{"formula": "intermetallic TiOsFeAl", "sg": "F-43m", "xc": "r²SCAN", "net magnetic moment [μB/atom]": 0.24}